Calculated properties

When Ta5Cu (C2/m, #12) is calculated with PBEsol, the bulk modulus is 202 GPa. We ran PET-OMat-S (machine-learned potential) on ScRuNiAl (F-43m, #216) and found that its bulk modulus is 152 GPa. When Li3SbSe2Te2 (Cmm2, #35) is calculated with HISS, the bulk modulus is 7 GPa. We ran PET-OMat-S (machine-learned potential) on Rb3InH6 (Fm-3m) and found that its bulk modulus is 20 GPa. When Y2ZnCo3 (R-3m) is calculated with PET-OMat-S (machine-learned potential), the bulk modulus is 93 GPa. We ran SevenNet-l3i5 (machine-learned potential) on Ca3GeO5 (P-43m, #215) and found that its bulk modulus is 92 GPa. When Cs2WO4 (I-42m, #121) is calculated with HSE12, the bulk modulus is 15 GPa. When HfWPt4 (Pmmm) is calculated with PBEsol, the bulk modulus is 271 GPa. We ran PBEsol on Ca3InPd4 (Im-3m) and found that its bulk modulus is 79 GPa. We ran HISS+SOC on LiSrP (P4/nmm, #129) and found that its bulk modulus is 49 GPa. We ran PBEsol on Ga3AlAs2Bi2 (P3m1, #156) and found that its bulk modulus is 52 GPa. We ran PBEsol on Ru3Zr2Si (P-3m1, #164) and found that its bulk modulus is 222 GPa. When Na3InI5Cl (P1, #1) is calculated with PBEsol, the bulk modulus is 16 GPa. We ran SevenNet-0 (machine-learned potential) on La5TiIn2N2 (I4/mmm, #139) and found that its bulk modulus is 69 GPa. When ordered NbW0.5Mo4.5 (Immm, #71) is calculated with PET-OMAD-S (machine-learned potential), the bulk modulus is 245 GPa. We ran PBEsol on CaAu4ZnIn (I-4m2, #119) and found that its bulk modulus is 106 GPa. We ran MACE-MPA-0 (machine-learned potential) on YAg2GaS4 (I-4, #82) and found that its bulk modulus is 48 GPa. When Cu2InGaO4 (P2/m, #10) is calculated with PBEsol, the bulk modulus is 149 GPa. We ran PBEsol on Li2ZnBr4 (P-42m, #111) and found that its bulk modulus is 14 GPa. When V4ZnSnC2 (P-6m2, #187) is calculated with PBEsol, the bulk modulus is 170 GPa. We ran PBEsol on LiAgGa2Se4 (I-4) and found that its bulk modulus is 48 GPa. We ran HISS on Cs3La3S3Te2Se (Cm, #8) and found that its bulk modulus is 34 GPa. We ran PBEsol on Sc5Ru (C2/m, #12) and found that its bulk modulus is 68 GPa. When AlNbO4 (I41md) is calculated with PBEsol, the bulk modulus is 221 GPa.